Li8SnO6 (octalithium stannate) (space group R-3) | PBE0@PBE | computed minimum direct band gap: 6.558 eV
HfSnO4 (space group P-4m2) | RPBE | computed minimum direct band gap: 1.933 eV
elpasolite CLLC (space group Fm-3m), [001], [110] shear strain component = +1.5% | r²SCAN | computed minimum direct band gap: 5.189 eV
ordered Hf0.75Zr0.25O2 (space group P-4m2) | MS2 | computed minimum direct band gap: 4.623 eV